Computed values

Compound; Symmetry; Case; Functional; Remark; Result
(NH2 + H)/AlN(10-10) at full coverage (one NH2 atop each surface Al, one H atop each surface N); -; "gain peak (mostly the antisymmetric C-H stretch of CH3 bonded to N; the lower in wavenumber of 2 such) in the infrared difference spectrum (after less before, reacting groups only, field normal to the surface, 20 cm-1 line width) of the step N-H* + Hf(NMe2)4 → N-Hf(NMe2)3* + HNMe2, computational cell 0.9 nm² in area"; r2SCAN+rVV10; "not checked against measurements; noisy force constants; the product may have lower forms"; IR intensity gain per cell, expressed as a single line of equal peak height 110 km/mol
monoclinic (P21/c) Hf0.5Zr0.5O2 with Ce on 3.12% of the cation sites; -; stress-free, one quasi-random Zr16Hf15CeO64 cell; DFT-LDA; -; "tr(ε^S)/3 (static, relative) 18.9; lowest principal static κ at fixed strain 15.6; middle eigenvalue of the static dielectric tensor at fixed strain 19.6; largest principal static relative permittivity ε^S 21.6"
cubic ZnS; -; hydrogen–sodium defect pair (H_i–Na_Zn), charge 0, C3v symmetry, local vibrational mode: the highest of 8, mainly a stretch of S-H; r²SCAN; -; "proportion of the vibrational mode's kinetic energy localised on the hydrogen of the defect 0.97; fraction of the mode's kinetic energy on one S atom 1.35 Å from the defect H atom 0.03; angle between ⟨111⟩ and the displacement of the defect H atom 0 degrees"
formation of [GeCl3(OH)2]⁻ from [GeCl3(OH)] and H2O in aqueous solution with release of H⁺; -; -; r2SCAN-D4/SMD//B3LYP-D4 with no outer waters and a literature proton hydration energy; "the same calculation in ωB97M-V/SMD missed its lab check; the method's mean absolute error on like measurements is 4.0 log units"; acid ionization constant (pK_a) at 25 °C -1.1
α-quartz SiO2(0001) slab with a geminal hydroxyl coverage of 9.7 OH/nm²; -; ordered monolayer of the silanetriol C6H8O3Si (O-H* + R-Si(OH)3 → O-Si(OH)2R* + H2O, R = phenyl), 3.25 × 10¹⁴ molecules/cm², 2 per cell; rev-vdW-DF2; "this kind of calculation missed its lab check; the silanes aren't cross-linked"; ML thickness (top atom of uncoated substrate to top atom of film, leaving out H) 5.5 Å
the reaction NH* → H* + N* on Al/Ni-terminated NiAl(110); -; -; harmonic transition-state theory on rev-vdW-DF2; this method missed its lab check on barriers; "log10 of the rate constant of the forward reaction in s⁻¹ at 200 °C -3.5; log10 of the rate constant of the forward reaction in s⁻¹ at 300 °C -0.5; log10 of the rate constant of the forward reaction in s⁻¹ at 400 °C 1.6; log10 kb (s⁻¹ per site, unit coverages) at 300 °C 1.9"
C2H2 adsorbed on δ-Ni2Si(100) (b < a < c setting) with Ni termination; -; -; RPBE//rev-vdW-DF2; the same calculation in rev-vdW-DF2 missed its lab check on binding energies; "Gibbs free energy change on adsorption (harmonic) at 200 °C and 10 Pa -0.15 eV; Gibbs free energy change on adsorption (harmonic) at 300 °C and 10 Pa 0.12 eV; Gibbs free energy change on adsorption (harmonic) at 400 °C and 10 Pa 0.38 eV"
Ge vacancy near the interface of SiO2 on relaxed Si0.75Ge0.25(001); -; z = 7.9 Å into Si0.75Ge0.25, with z = 0 at interface 1, site surrounded by 1 Ge and 3 Si nearest neighbours; HSE; "one site in one model; one charge is only metastable; this method missed its lab check"; "vertical charge transition level above the Si0.75Ge0.25 VBM (charge +2 → +1) -0.18 eV; Franck-Condon relaxation energy in charge state +1 after the vertical transition from +2 0.15 eV; vertical charge transition level above the Si0.75Ge0.25 VBM (charge +1 → +2) -0.49 eV; Franck-Condon relaxation energy in charge state +2 after the vertical transition from +1 0.17 eV; configuration coordinate displacement ΔQ for the +2/+1 transition 3.0 amu^½ Å"
amorphous phase of In-Ga-Zn-O with 4:2:3 cation stoichiometry; -; Zn atom (bonded to 4 O at 1.93 to 2.00 Å), melt-quench model no. 2, without defects; r²SCAN; "such values missed their lab check; a learned potential made the glass"; "⁶⁷Zn quadrupolar coupling constant C_Q 16.0 MHz; EFG asymmetry parameter η 0.78"
OBO adsorbed on Rh(111); -; -; rev-vdW-DF2; -; "closest O(ads)–Rh(surf) contact 2.13 Å; closest B(ads)–Rh(surf) contact 2.46 Å; O–B bond length in the adsorbate 1.29 Å"
TiN(111) capped by 1 ML O in the next-layer N positions, with one in three O bearing H; -; reaction O-H* + HfCl4 → O-HfCl3* + HCl, 0.93 nm² supercell, gas pressure 10 Pa; transition-state theory on optB88-vdW//r2SCAN+rVV10; "r2SCAN+rVV10 missed its lab check on sticking probabilities; a higher saddle may lie on the way; includes a surface proton's move; other bonds change too"; "log10(r_net / s⁻¹) per site at 150 °C, competing reactions neglected 4.2; log10(r_net / s⁻¹) per site at 250 °C, competing reactions neglected 4.1; log10(r_net / s⁻¹) per site at 350 °C, competing reactions neglected 4.1; log10(r_net / s⁻¹) per site at 450 °C, competing reactions neglected 4.0"
clean Ru(0001); -; "tricarbonyl(trimethylenemethane)ruthenium adsorbed on a full inhibitor layer of trimethylamine (bound by NMe3 → C3H8N* + ½ H2; 3.2 per nm²), less one molecule per cell,, 1.57 nm² of surface per supercell"; transition-state theory on r2SCAN+rVV10; "not checked against measurements; it binds more strongly between the inhibitors; with estimated vibrations"; "Arrhenius activation energy for molecular desorption (250 °C) 0.70 eV; log10 A (s⁻¹), molecular desorption, 250 °C 17.6; log10 of the molecular desorption rate constant in s⁻¹ at 150 °C 9.1; log10 of the molecular desorption rate constant in s⁻¹ at 250 °C 10.8; log10 of the molecular desorption rate constant in s⁻¹ at 350 °C 11.8"
gas-phase ion-pair formation e⁻ + dmamp → (CH3)2NCH2C(CH3)2⁺ (rearranged) + O⁻ + e⁻; -; parent molecule: 1-dimethylamino-2-methyl-2-propoxyl radical; r2SCAN-D4//ωB97X-D3(BJ); not checked against measurements; thermochemical threshold at 0 K 8.25 eV
amorphous In-Ga mixed oxide with a molar In-to-Ga ratio of 3:1; -; "O atom (bonded to 4 In; 3.73 Å from the defect) at interstitial H (charge -1; as H on metal; nearest metals In at 1.8 Å, In at 1.9 Å, Ga at 2.8 Å, Ga at 3.2 Å and In at 3.5 Å)"; HSE06 on r2SCAN geometries; "such values missed their lab check; a learned potential made the glass; usually not the lowest form at this charge"; ¹⁷O quadrupole coupling C_Q (eQV_zz/h) 2.65 MHz
α-Al2O3; -; oxygen-vacancy-assisted migration of oxygen-site chlorine, path: the lowest for long-range travel, charge +3; r²SCAN; "a rival form or path lies close; the pair may not be bound; not checked against measurements"; "migration volume (positive if pressure raises the barrier) 4.5 Å³; ∂Em/∂ε_biax in the (001) plane, tensile strain positive -294 meV/%; smallest signed change in migration barrier per unit tensile strain over all orientations, uniaxial stress along [100] -112 meV/%; upper limit over orientations of the slope of hopping barrier versus tensile strain, uniaxial loading along [100] -92 meV/%"
reaction Mo(N(CH3)2)4* → Mo(N(CH3)2)3* + N(CH3)2* on Mo(110) precovered with 4.6 H per nm²; -; slab area 1.75 × 10⁻¹⁴ cm² per cell; optB88-vdW//rev-vdW-DF2; "the same calculation in rev-vdW-DF2 missed its lab check on clean surfaces' barriers; the top lies below the separated reactants or products"; "forward barrier Ea,fwd, referenced to the adsorbed reactant -0.01 eV; transition-state energy referenced to the vapour-phase reactant -3.81 eV; transition-state energy relative to that on the clean surface, both referenced to the gas phase 0.13 eV"
GaP; -; silicon interstitial (Si_i), charge state +2; r²SCAN; -; "nearest-neighbor Si–P distance (4 P atoms) 2.36 Å; stretching force constant between silicon and each of its 4 nearest phosphorus atoms 3.7 eV/Å²; nearest-neighbor Si–Ga distance (6 Ga atoms) 2.90 Å; stretching force constant between silicon and each of its 6 nearest gallium atoms 2.5 eV/Å²"
CH3O(ads) → CH3(ads) + O(ads) on CoSi(100) with mixed Co/Si termination; -; -; rev-vdW-DF2; -; "length of the breaking C-O bond in the transition state 1.89 Å; ν_imag of the transition state (magnitude, slab frozen) 625 cm⁻¹; net charge on the adsorbate at the saddle point (Bader partitioning) -0.97 e; ZPE correction to the forward barrier -0.11 eV"
O_i point defect near the SiO2-on-Si3N4 interface; -; host a-SiO2, depth from interface 1: 5.5 Å, bonded neighbors: 2 Si at q = 0, 2 Si at q = -2; HSE; "one site in one model; this method missed its lab check"; isotropic hyperfine coupling constant A_iso of the 17O nucleus with the most spin density, charge state -1 -45.9 MHz
monoclinic ZrO2; P21/c; interstitial N, charge -2, spin 1/2, about C1 symmetry, nucleus: O with 3 Zr at 2.05 to 2.19 Å and 1 N at 2.20 Å, 2.2 Å from the atom with the most spin; HSE; this charge is never the stable one; atomic p spin population ρp (PAW sphere) 0.148 electrons
clean Cu(111); -; "reaction C4H10N* → C4H9* + HN* at a full inhibitor layer of butylamine (bound by BuNH2 → C4H10N* + ½ H2; 6.1 per nm²), 1.48 nm² of surface per supercell"; r2SCAN+rVV10; "this method missed its lab check on layers' densities and losses; the products may lie far above their lowest places"; ΔE_rxn (adsorbed products) 1.51 eV
free-standing defect-free graphene with one Al adatom, at 4% biaxial tensile strain; -; initial adsorption site, periodic layer of 72 atoms per supercell; r2SCAN+rVV10; -; WF, atom side 3.85 eV
amorphous In-Ga oxide (In:Ga = 1:5); -; O atom (bonded to 2 In and 2 Ga at 1.95 to 2.27 Å), defect-free, quenched sample 1; LAK on r2SCAN geometries; "such values missed their lab check; a learned potential made the glass"; ¹⁷O quadrupole coupling C_Q (eQV_zz/h) 3.04 MHz
gaseous GaMe(tBu); -; name: (tert-butyl)(methyl)gallium; PBE0-D3(BJ)//ωB97X-D3(BJ); not checked against measurements; "vertical IP 6.66 eV; adiabatic ionization energy (AIE) 5.72 eV; electron affinity at the fixed neutral geometry 0.63 eV; adiabatic EA 1.01 eV; anion vertical detachment energy 1.27 eV"
amorphous Ga-Zn oxide (Ga:Zn = 1:2); -; "Ga atom (neighbours O at 1.85, 1.86 and 1.87 Å; nearest metal Zn at 2.56 Å; 2.63 Å from the defect) with the most spin in its sphere at an O vacancy holding one H (charge 0; as H on metal; the missing O was bonded to 1 Ga and 2 Zn; nearest metals Zn at 1.4 Å, Zn at 2.0 Å, Ga at 2.6 Å, Ga at 3.2 Å and Zn at 3.5 Å)"; HSE06 on r2SCAN geometries; "a learned potential made the glass; this form is never the stable one in HSE06"; "s-projected atomic spin population (PAW sphere) 0.078 electrons; p-electron spin moment of the atom within its PAW sphere 0.099 electrons; net spin of d character in the atom's projector augmented-wave sphere 0.018 electrons"
SiF4 adsorbed on Si(111), with one CH3 on each top Si atom; -; coverage 0.87 per nm², intact; r2SCAN+rVV10; not checked against measurements; adsorption energy (negative if bound) -0.22 eV
NH2- and NH-covered beta-phase Si3N4(0001) (6.0 and 6.0 per nm², respectively); -; "C atom (in C6H18N3Ti; bonded to 3 H and N; one of 6 alike) of the adsorbed product of the step N-H* + Ti(NMe2)4 → N-Ti(NMe2)3* + HNMe2, surface concentration Γ = 0.67 nm⁻²"; r2SCAN on r2SCAN+rVV10 geometries; the product may have lower forms; "ground-state Bader charge of C 0.39 e; final-state partial charge on C from Bader analysis, including the charge of the core hole -0.76 e; number of electrons gained by the adsorbate on core-hole formation from Bader analysis, which overestimates the charge transfer 0.12; peak-to-peak variation of the initial-state carbon 1s shift among like atoms 0.41 eV"
gaseous Ir(OH)2⁺; -; singlet, cation of: dihydroxoiridium; ωB97M-V//ωB97X-D3(BJ); -; "S–T gap E_triplet − E_singlet (without ZPVE) 0.21 eV; singlet–quintet electronic energy gap (E_quintet − E_singlet) 0.60 eV"
Si(OH)F2-H dissolved in H2O; -; dash indicates the target bond, before onset of attack; B3LYP-D4/C-PCM; -; distance between the central Si and the leaving H 1.456 Å
gaseous IrH(acac)(NH2); -; acac: acetylacetonate; ωB97M-V//ωB97X-D3(BJ); -; GS spin multiplicity 1
the aqueous cleavage of the Si-C bond of Si(OH)2F-CH2SiH3 (a cluster model of SiC or SiCO) by water; -; 3 further explicit waters, in pure water, associative path; r2SCAN-D4/SMD//B3LYP-D4; this method missed its lab check; "free energy of activation ΔG_act (25 °C, max. rise from reactants or any prior minimum) 152.6 kJ mol⁻¹; lg(k/s⁻¹) per bond from Eyring theory in pure H2O at 25 °C -13.9"
isolated CO molecule on unsupported graphene with a V10 pore (two fused hexagons removed) terminated by 8 H atoms, one per edge atom; -; -; transition-state theory on HSE06-D3(BJ) on r2SCAN+rVV10 geometries; "not checked against measurements; rough, by a factor of ten or more; no tunnelling"; "decadic logarithm of the sheet penetration rate (s⁻¹ per opening, from free gas at 1 bar, 25 °C) -0.1; decadic logarithm of the sheet penetration rate (s⁻¹ per opening, from free gas at 1 bar, 400 °C) 3.4"